Computed values

We ran GGA-PBE on VPdIn (space group P63/mmc) and found that its largest local moment is 2.00 μB, its saturation magnetization is 0.00 T, its abs((N_↑ − N_↓)/(N_↑ + N_↓)) at EF is 0.0 % and its E(lowest non-FM order) − E(FM) is -209 meV per magnetic atom.
We ran GGA-PBE on Os2Ru2Ni3O12 (space group C2/m) and found that its calculated band gap is 0.00 eV.
When InYS2 (space group R-3m) is calculated with HSEsol, the enthalpy of formation is -1.57 eV atom⁻¹.
We ran r2SCAN meta-GGA on Ag11MnO2 (space group P-3m1) and found that its D_calc is 9.55 g/cm3, its energy relative to the most stable decomposition products is 23 meV per atom, its cohesion energy is 3.30 eV atom⁻¹ and its Fermi-level density of states is 0.30 per eV per atom.
We ran r²SCAN+rVV10 on SrEuZr2O6 (space group R32) and found that its cell volume per atom is 13.8 Å3/atom.
We ran r2SCAN meta-GGA on Co2CsClF5 (space group Ima2) and found that its spin polarisation of the current along its most favourable direction is 0.0 %, its largest altermagnetic splitting between spin-up and spin-down bands is 0.00 eV and its mean altermagnetic band splitting is 0.000 eV.
We ran r²SCANh on ordered MgSe0.2S0.8 (space group R3m) and found that its enthalpy of formation is -1.65 eV atom⁻¹.
When LaLi3I3Br3 (space group P1) is calculated with r²SCAN+rVV10, the D_calc is 4.15 g/cm3 and the cohesion energy is 3.47 eV atom⁻¹.
When TiCrH4 (space group C2/m) is calculated with r2SCAN meta-GGA, the magnetic moment per atom is 0.00 μ_B/atom.
We ran PBEsol+DMFT at 600 K with a fixed double counting, paramagnetic on KTi2OTe2 (space group P4/mmm) (double counting: fixed, kelvin: 600) and found that its energy gap from paramagnetic DMFT is 0.0 eV, its DMFT mass enhancement is 1.7, its electronic specific heat coefficient γ per formula unit from dynamical mean-field theory is 12.8 mJ/(mol K²), its DMFT long-time local moment along one axis in the paramagnetic state, maximum over sites is 0.5 μB and its max. local √⟨m_z²⟩ (DMFT) is 1.58 μB.
When CoF3 (space group P-1) is calculated with r²SCAN+U, the magnetic moment per atom is 0.00 μ_B/atom.
We ran r2SCAN meta-GGA on SnPbTe2 (space group R-3m) and found that its magnetic moment per atom is 0.00 μ_B/atom.